Computed values

Compound, Case, Method, Remark, Result
a-Al2O3-coated a-InGaZnO4, In atom (bonded to 4 O at 2.08 to 2.29 Å and 1 In at 3.00 Å; 2.0 Å from the defect's centre; 6.0 Å into the amorphous InGaZnO4 from the interface) at an O vacancy (charge 0; 6.4 Å into the amorphous InGaZnO4 from the interface) in a stack, r2SCAN ΔSCF on HSE06 geometries, atoms' shifts narrowly missed their lab check; one small model of the interface, core-level In 3d binding-energy shift (relative to the same atom without the defect) -0.34 eV
amorphous In2O3, "In atom (neighbours O at 2.11, 2.13, 2.16 and 2.22 Å; H at 1.83 Å; nearest metal In at 3.19 Å; 1.83 Å from the defect) at interstitial H (charge -1; as H on metal; nearest metals In at 1.8 Å, In at 2.2 Å, In at 2.8 Å, In at 3.4 Å and In at 3.5 Å)", HSE06 ΔSCF on r2SCAN geometries, "not checked against measurements; a learned potential made the glass; usually not the lowest form at this charge; without the cell's charged background, about 0.2 eV higher per unit of positive charge", core-level In 3d binding-energy shift (relative to its element's mean in the defect-free film) -0.06 eV
low-density amorphous structure of InGaZnO4 at 5.53 grams per cubic centimetre, "In atom (neighbours O at 2.11, 2.16, 2.18, 2.20, 2.26 and 2.31 Å; nearest metal Ga at 3.18 Å), pristine structure from quench run 3", HSE06 ΔSCF on r2SCAN geometries, not checked against measurements; a learned potential made the glass, core-level In 3d binding-energy shift (relative to its element's mean in the defect-free film) 0.03 eV
non-crystalline In-Ga oxide of metal composition In:Ga = 3:1, "In atom (neighbours O at 2.05, 2.14, 2.15, 2.19 and 2.19 Å; nearest metal Ga at 3.11 Å), pristine structure from quench run 3", LAK ΔSCF on r2SCAN geometries, not checked against measurements; a learned potential made the glass, core-level In 3d binding-energy shift (relative to its element's mean in the defect-free film) 0.36 eV
non-crystalline In–Ga–Zn oxide with [In]:[Ga]:[Zn] = 3:1:2, "In atom (neighbours O at 2.07, 2.08, 2.16, 2.41 and 2.61 Å; H at 1.92 Å; nearest metal Zn at 3.24 Å; 1.92 Å from the defect) at an O vacancy holding one H (charge +1; as H on metal; the missing O was bonded to 3 In; nearest metals In at 2.0 Å, In at 2.0 Å, In at 2.2 Å, Ga at 3.5 Å and Zn at 3.7 Å)", HSE06 ΔSCF on r2SCAN geometries, "not checked against measurements; a learned potential made the glass; without the cell's charged background, about 0.2 eV higher per unit of positive charge", core-level In 3d binding-energy shift (relative to its element's mean in the defect-free film) 0.35 eV
non-crystalline In-Ga oxide of metal composition In:Ga = 1:5, "In atom (neighbours O at 2.07, 2.08, 2.13, 2.15 and 2.15 Å; nearest metal Ga at 2.93 Å; 3.0 Å from the defect) at an O vacancy (charge +2; the missing O was bonded to 2 In and 2 Ga; nearest metals Ga at 2.0 Å, In at 2.4 Å, In at 3.0 Å, Ga at 3.1 Å and In at 3.3 Å)", r2SCAN ΔSCF, "not checked against measurements; a learned potential made the glass; includes a lasting rearrangement of the glass; without the cell's charged background, about 0.2 eV higher per unit of positive charge", core-level In 3d binding-energy shift (relative to its element's mean in the defect-free film) 0.38 eV
amorphous In-Ga-Zn oxide (In:Ga:Zn = 1:1:4), "In atom (neighbours O at 2.12, 2.13, 2.15, 2.22 and 2.46 Å; nearest metal Zn at 2.98 Å), defect-free, quenched sample 1", HSE06 ΔSCF on r2SCAN geometries, not checked against measurements; a learned potential made the glass, core-level In 3d binding-energy shift (relative to its element's mean in the defect-free film) 0.36 eV
non-crystalline In–Ga–Zn oxide with [In]:[Ga]:[Zn] = 2:1:3, "In atom (with a share of the trapped electrons; neighbours O at 2.12, 2.23, 2.29 and 2.51 Å; H at 2.33 Å; nearest metal In at 2.98 Å; 2.1 Å from the defect) at an O vacancy holding one H (charge -1; as H on metal; the missing O was bonded to 2 In and 1 Zn; nearest metals Zn at 1.8 Å, In at 2.1 Å, In at 2.3 Å, In at 3.3 Å and In at 3.4 Å)", r2SCAN ΔSCF, "not checked against measurements; a learned potential made the glass; metals trap two of the electrons, and in HSE06 such forms are almost never as stable as charge +1; includes a lasting rearrangement of the glass; without the cell's charged background, about 0.2 eV higher per unit of positive charge", core-level In 3d binding-energy shift (relative to its element's mean in the defect-free film) -0.13 eV